We ran r²SCAN on CaMgGa (P6̄2m, #189) and found that its unscreened Drude plasma energy is 4.12 eV, its unscreened plasma energy (minimum over polarisation directions) is 3.31 eV, its lowest plasmon excitation energy is 11.98 eV, its localized surface plasmon resonance quality factor −ε1/ε2 at 633 nm is 0.34, its solar absorptance αs (opaque) is 37 % and its T_vis of a 10 nm film is 25 %.